Calculated properties

crystal  space group  system  method  remark  result
polar orthorhombic (Pca21) Hf0.5Zr0.5O2 with Al on 6.25% of the cation sites and compensating vacancies on 1.56% of the O sites  -  (001) film at 0% biaxial strain, one quasi-random Hf15Zr15Al2O63 cell, single domain, axis 1 the long one and 3 along the polarization as counted from fluorite  DFT (LDA)  not checked against measurements  e33 piezoelectric coefficient -1.29 C/m2; e31 piezoelectric coefficient -1.05 C/m2; e32 piezoelectric coefficient -1.42 C/m2; e15 piezoelectric coefficient -0.16 C/m2; e24 piezoelectric coefficient 0.96 C/m2
amorphous SiO$_2$ with 4.1 OH/nm²  -  reaction O-H* + Si(nPr)Cl3 → O-Si(nPr)Cl2* + HCl (first ligand exchange), periodic surface cell, 1.45 nm²  ωB97M-V//r2SCAN+rVV10 with a CCSD(T) cluster correction  not checked against measurements; one patch of a glass that a learned potential made  pre-reaction adsorption energy, negative when bound -0.85 eV; reaction energy ΔE, separated reactants → separated products -0.47 eV; energy of the adsorbed products relative to the separated reactants, before desorption -0.73 eV; energy required to desorb the gaseous product 0.26 eV
pair of neutral Pd and Sn atoms in vacuum  -  classical trajectories on the repulsive branch of the lowest potential curve found, at the stated c.m. energy  scalar-relativistic CCSD(T)  not checked against measurements  momentum-transport cross section for collisions at 100 eV 5.33 Å²; momentum-transport cross section for collisions at 300 eV 3.48 Å²; momentum-transport cross section for collisions at 1000 eV 1.94 Å²
gas-phase reaction Ru(guan)3 → Ru(guan)2 + guan  -  guan: N,N'-diisopropyl-2-dimethylamidoguanidinato  ωB97M-V//PBE0-D3(BJ)  not checked against measurements  ΔH$_{diss}$(298 K) of the bond 269.0 kJ mol⁻¹; ΔG$_r$ at 298 K and 1 bar 192 kJ mol⁻¹; ΔG$_r$ at 500 K and 1 bar 140 kJ mol⁻¹; ΔG$_r$ at 700 K and 1 bar 89 kJ mol⁻¹
indium gallium zinc oxide  P2/m  v$_\text{In}$–v$_\text{O}$ pair, chemically ordered cations, lowest-energy relaxed structure in each charge state  DD-r2SCAN  the supercell may bias an open shell's anisotropy; not checked against measurements  lowest principal value of the force dipole tensor at defect charge q = 0 (positive when it dilates the crystal) -2.3 eV; second-largest principal component of the elastic dipole tensor for charge state 0 (positive if the defect expands the lattice) 4.1 eV; maximum eigenvalue of the elastic dipole tensor P$_{ij}$ for q = 0 (positive = expansive) 8.9 eV
Ga-Zn-O in the amorphous phase (Ga:Zn at. ratio 1:2)  -  Ga atom (bonded to 4 O; 3.54 Å from the defect) at an O vacancy (charge +2; the missing O was bonded to 2 Ga and 2 Zn; nearest metals Ga at 2.1 Å, Zn at 2.4 Å, Zn at 2.8 Å, Ga at 3.0 Å and Zn at 3.4 Å)  LAK on r2SCAN geometries  such values missed their lab check; a learned potential made the glass; includes a lasting rearrangement of the glass  ⁷¹Ga C_Q 17.9 MHz
otherwise H-covered Si(001)-2×1  -  band of the symmetric N-H stretch of NH2 bonded to Ge (one mode per cell) at the reacting site after the step NH3(g) → NH2* + H* (at the two atoms of one dimer (bare Ge and bare Ge)), 2.4 nm² cell  DFT (PBEsol)  the product may have lower forms  harmonic frequency ω 3395 cm^-1
YF$_3$ surface with (010) orientation  -  reaction Y(acac)* + 2 F* → Y vacancy + YF2(acac)(g) at a top Y atom (originally bonded to 8 F), 1.66 nm^2 surface supercell  HSE06-D3(BJ)//r2SCAN+rVV10  not checked against measurements  desorption energy of the volatile etch product 5.28 eV
anatase TiO2  I41/amd  vacancy of Ti, charge -1, spin 1/2, about Cs symmetry, nucleus: O with 2 Ti at 1.79 to 1.82 Å, 2.62 Å from the atom with the most spin, mean of 2 alike  hybrid DFT (HSE06)  this charge is never the stable one; the state is in doubt  ¹⁷O HFC principal value A$_{ii}$ (lowest in magnitude) -3.58 MHz; principal component of A(¹⁷O) with the second-largest magnitude -3.71 MHz; principal component of A(¹⁷O) with the largest absolute value -7.95 MHz; core correction A$_{1c}$ to the ¹⁷O Fermi-contact hyperfine coupling 0.85 MHz
cyclo[CCCH(O)CHCHCH] surface species on ruthenium (10$\bar{1}$1)  -  -  rev-vdW-DF2  -  Bader charge on the adsorbate (net) -1.24 e; change in work function due to adsorption of one adsorbate per 0.93 nm² -0.63 eV; top harmonic vibrational frequency of the adsorbed species 3075 cm^-1
single Mo atom on freestanding InSe monolayer with one Se vacancy in the top Se layer  -  -  HSE06+rVV10 on r2SCAN+rVV10 geometries  not checked against measurements; a trap on the path costs more to leave; from below, a trap on the path costs more to leave; the highest hop lies on one face, not in the crossing; leaving the opening costs more  activation energy for passing through the sheet from above, starting from the landing site 1.16 eV; penetration barrier from below, relative to the landing site 0.14 eV
atomic I coadsorbed with a pre-existing O adlayer (20.5 atoms nm⁻²) on Al-terminated RuAl(100)  -  cell cross-section 1.07 nm^2  rev-vdW-DF2  the surface itself rearranges; the layer rearranges into a lower form than its reference; may include a further rebuilding of the surface  d(I_ads–Al_surf), shortest 2.61 Å
insertion channel of the gas-phase SiH$_2$ + SiHCl$_3$ reaction leading to SiH$_2$ClSiHCl$_2$  -  -  transition-state theory with Eckart tunneling on CCSD(T)//ωB97X-D3(BJ)  the same calculation in ωB97M-V missed its lab check on rates; overstated, as the saddle lies below the reactants; may be far slower at low pressure  log10(k$_∞$/cm³ molecule⁻¹ s⁻¹) at 100 °C -12.8; log10(k$_∞$/cm³ molecule⁻¹ s⁻¹) at 200 °C -12.9; log10(k$_∞$/cm³ molecule⁻¹ s⁻¹) at 300 °C -13.0; log10(k$_∞$/cm³ molecule⁻¹ s⁻¹) at 400 °C -13.0
Cl impurity at the bcc Mo Σ5 (310)[001] symmetric tilt GB  -  substituted for Mo, areal solute concentration 1.27 atoms/nm²  DFT (r2SCAN)  -  minimum Cl-Mo distance 2.46 Å; Bader charge q$_B$ of the Cl impurity -0.83 e; increase in normal expansion over the pure, solute-free grain boundary -0.01 Å
scandium trialuminide  Pm$\bar{3}$m  vacancy-assisted molybdenum migration, occupying the Al lattice site, associated with a missing Al atom  optB86b-vdW on r2SCAN geometries  the same calculation in r2SCAN missed its lab check  extrinsic diffusion activation energy (fixed vacancy concentration) 1.79 eV
diamond (carbon)  -  C$_\text{i}$–C$_\text{i}$ pair, charge +1, spin 1/2, about C2h symmetry, nucleus: C with 4 C at 1.55 to 1.65 Å, 2.4 Å from the atom with the most spin, mean of 2 alike  hybrid DFT (HSE06)  -  A$_{iso}$(¹³C) 40.1 MHz; dipolar ¹³C hyperfine coupling constant T (A∥ = a$_{iso}$ + 2T) 1.40 MHz; spin density integrated over the atom's Voronoi cell 0.015 electrons; integrated s spin density inside the atomic PAW sphere 0.005 electrons; PAW-sphere p spin population of the atom 0.004 electrons